Calculated properties

* bare Cu(111), inhibitor layer of acetic acid (bound by AcOH → C2H3O2* + ½ H2), 1.48 nm² cell: r²SCAN+rVV10 (remark: this method missed its lab check on layers' densities and losses) differential reaction energy per molecule between coverages of 0 and 0.7 nm⁻² -0.81 eV, differential reaction energy per molecule between coverages of 0.7 and 1.3 nm⁻² -0.88 eV, differential reaction energy per molecule between coverages of 1.3 and 2 nm⁻² -0.97 eV, differential reaction energy per molecule between coverages of 2 and 2.7 nm⁻² -0.80 eV, differential reaction energy per molecule between coverages of 2.7 and 4 nm⁻² -0.95 eV, differential reaction energy per molecule between coverages of 4 and 4.7 nm⁻² -0.93 eV